crystal; system; theory; remark; result
a free-standing (010) film of 5 cation layers cut from non-polar orthorhombic (Pbcn) HfO2; indexed on a 4.9 × 5.7 × 5.2 Å cell, bare; r2SCAN+rVV10; "not checked against measurements; the k-mesh can miss a band edge"; "ionization energy averaged over both surfaces 7.29 eV; EA (average of both surfaces) 2.66 eV; calculated Eg (counting any surface states) 4.7 eV"
substrate-free Hf0.5Zr0.5O2 film 5 cation layers thick, cut parallel to the (101) plane of the tetragonal P42/nmc crystal; Miller indices referred to a 3.6 × 3.6 × 5.2 Å cell, alternating Hf and Zr planes, under +1.5% biaxial strain, clean surfaces; r2SCAN+rVV10; "the same calculation in HSE06 missed its lab check; it may have no barrier to the lower form; only metastable; the k-mesh can miss a band edge"; "ionization energy from the bulk VBM at the positive polar surface 7.51 eV; IE from the bulk valence band edge (P⁻ face) 7.58 eV"
unsupported (010) nanosheet comprising 2 cationic layers of orthorhombic Pca21-ZrO2; polar along c, each face carrying 2 × 2 F in place of 2 O per 27 Å²; one-shot HSE06 on r2SCAN+rVV10 orbitals and geometries; "not checked against measurements; the film left that phase as it relaxed, and what it became depends on the search; the k-mesh can miss a band edge"; "ionization energy averaged over both surfaces 8.72 eV; EA (average of both surfaces) 2.75 eV; calculated Eg (counting any surface states) 6.0 eV"